DFT results

Task: estimate the PBEsol ΔSCF on HSE06 geometries result for an O atom (bonded to 4 Hf at 2.11 to 2.83 Å; 4.6 Å from the defect's centre; 5.9 Å into the amorphous HfO2 from the interface) at an O vacancy (charge +2; 5.1 Å into the amorphous HfO2 from the interface) in a stack of all-amorphous HfO2-on-Al2O3 stack (remark: atoms' shifts narrowly missed their lab check; one small model of the interface; includes a wider rearrangement of the stack).
Answer: core-level O 1s binding-energy shift (relative to the mean line inside the amorphous HfO2 without the defect) -0.02 eV, initial-state part of the O 1s shift (relative to the mean line inside the amorphous HfO2 without the defect) 0.10 eV and final-state (screening) part of the O 1s shift (relative to the mean line inside the amorphous HfO2 without the defect) -0.12 eV